When an ordered monolayer of the thiol C6H6S (R-SH → RS* + H*, R = phenyl, H* on a surface anion) on clean RuO2(110) surface (2-molecule cell, 5.1 molecules/nm²) is calculated with r2SCAN+rVV10 on rev-vdW-DF2 geometries (remark: not checked against measurements; r2SCAN+rVV10's magnetism here may be an artefact), the Φ_bare is 5.61 eV.
We ran BEEF-vdW on rev-vdW-DF2 geometries on an ordered monolayer of the carboxylic acid C3H6O2 (R-COOH → RCOO* + ½ H2, R = ethyl) on clean aluminum (111) surface (2-molecule cell, 4.15 molecules/nm²) (remark: not checked against measurements) and found that its Φ_bare is 4.27 eV.
When an ordered monolayer of the sulfonic acid C18H38O3S (R-SO3H → RSO3* + ½ H2, R = octadecyl) on bare Ir(111) (4.49 molecules per nm², 2 per cell) is calculated with rev-vdW-DF2 (remark: not checked against measurements), the Φ_bare is 5.79 eV.